Simulation summary

1. α-copper indium diselenide, (110) facet, film 8.2 angstroms in thickness: PBEsol surface formation energy 0.4 J/m^2